Simulation summary

The (As_Si–Vac_Si) defect complex in 4H-carborundum (one Si(h) and one Si(k) site, total magnetic moment 2 μB in charge state +1 and 3 μB in charge state 0, metastable configuration for charge +1) was studied in DD-r²SCAN (remark: the same atoms are lower as another defect; may be a broken-symmetry spin state; the spin is unsure), where its total mass-weighted distortion ΔQ (+1/0) equals 0.91 amu^½ Å and its max. atomic displacement, +1/0 equals 0.13 Å.
The (C_O–Vac_O) defect complex in monoclinic hafnium(IV) oxide (4-fold Hf-coordinated O site (mean distance 2.20 Å) and 3-fold Hf-coordinated O site (mean distance 2.08 Å), total magnetic moment 1 μB for q = +3 and 0 μB for q = +2, metastable configuration for q = +3) was studied in HSE06 (remark: it has rearranged away from the named sites; one charge is never the lowest (negative U)), where its total mass-weighted distortion ΔQ (+3/+2) equals 3.43 amu^½ Å and its max. atomic displacement, +3/+2 equals 0.18 Å.
Within r2SCAN, the (C_Si–Vac_O) defect complex in α-quartz silicon(IV) oxide (total magnetization (μB): 0 for q = 0, 1 for q = -1, metastable minimum for q = -1) is found to have a total mass-weighted distortion ΔQ (0/-1) of 8.53 amu^½ Å and a max. atomic displacement, 0/-1 of 0.97 Å.
Within DD-r²SCAN, N_O in α-aluminum(III) oxide (space group R-3c, no. 167) (net spin moment: 1 μB for charge +2, 0 μB for charge +1) (remark: the spin is unsure) is found to have a total mass-weighted distortion ΔQ (+2/+1) of 1.77 amu^½ Å and a max. atomic displacement, +2/+1 of 0.28 Å.